first transition state in the aqueous cleavage of the Ge-F bond of [GeF4-F]⁻ by acid hydrolysis with H3O⁺, 3 further explicit waters, etchant at 1 mol/L, associative path; at this point: Ge-O forms by B3LYP-D4/C-PCM (remark: a structure keeps a stray imaginary mode) => Ge-F distance (bond to the leaving group) 1.759 Å, magnitude of the imaginary frequency 44 cm-1, Ge-O distance (forming bond) 3.233 Å, angle between the forming bond and the bond to the leaving group 169 degrees